First-principles data

A (001) thin film of La2Au4Ag3 (thickness: approx. 7 Å, indexing: ordered cell) was studied in vdW-DF3-opt1, where its DOS within ~0.2 eV of EF equals 0.522 states/eV per atom.
Within DFT (PBEsol), the NbPtGe(010) surface (space group #62) (thickness t = 9.8 Å) is found to have a DOS within ~0.2 eV of EF of 0.725 states/eV per atom.
A (10-10) thin film of Y3PSe2 (slab thickness ca. 14 Å, Miller indices {211} referred to the underlying cubic lattice) was studied in MS-B86bl, where its DOS within ~0.2 eV of EF equals 0.387 states/eV per atom.
Within DFT (PBEsol), the (101) surface of CoNi5 (space group P4/mmm) (11.9 Å film) is found to have a DOS within ~0.2 eV of EF of 1.417 states/eV per atom, a spin polarization near the Fermi level of -77.53 % and a highest spin magnetic moment among all atomic sites of 1.859 μ_B.
The (101) surface of Nb4WSi3 (space group I4/mcm) (4.5 Å film) was studied in DFT (r2SCAN), where its DOS within ~0.2 eV of EF equals 0.573 states/eV per atom.
Within r²SCAN-L, MoFe2Pt3 (space group P4/mmm) is found to have a DOS within ~0.2 eV of EF of 0.617 states/eV per atom, a spin polarization near the Fermi level of -21.18 % and a highest spin magnetic moment among all atomic sites of 3.041 μ_B.
Within r²SCAN+rVV10, the TiV6Mn2(100) surface (space group #12) (thickness t = 13.2 Å) is found to have a DOS within ~0.2 eV of EF of 1.086 states/eV per atom.
Within HSEsol, the LaTiSb2(101) surface (space group #129) (thickness t = 11.9 Å) is found to have a DOS within ~0.2 eV of EF of 0.670 states/eV per atom.
Within HISS, the elemental rubidium(001) surface (space group #139) (thickness t = 10.7 Å) (remark: doubtful) is found to have a DOS within ~0.2 eV of EF of 1.088 states/eV per atom.
Within N12, the Hf5C4N(110) surface (space group #87) (thickness t = 10.3 Å) is found to have a DOS within ~0.2 eV of EF of 0.157 states/eV per atom.
the U2Ni2Sn(100) surface (space group #127) (thickness t = 13.3 Å) was studied in DFT (PBEsol), where its DOS within ~0.2 eV of EF equals 1.819 states/eV per atom, its spin polarization near the Fermi level equals 47.02 % and its highest spin magnetic moment among all atomic sites equals 1.172 μ_B.
A sheet of TaMoS2Se2 (space group P2/m) (3 layers) was studied in rev-vdW-DF2, where its DOS within ~0.2 eV of EF equals 0.575 states/eV per atom.